Calculations on HF with formic acid, 225 °C, 3000 Pa with B3LYP-D3(BJ) saddle energies with OrbMol vibrations in Eyring rates (remark: the pressure is the additive's, beside 1,000 Pa of HF) yield an additive-assisted fraction of the nitride etch rate of 0.98 and a log₁₀ of the selectivity S for nitride of 4.73.